Simulation summary

With r2SCAN meta-GGA, we obtain for an interstitial Cu atom (Cu_i) in α-Al2O3 (R-3c, rhombohedral) (defect charge of +1) a separation between the copper atom and each of its 6 nearest oxygen atoms of 2.06 Å and a separation between the copper atom and each of its 2 nearest aluminum atoms of 2.18 Å.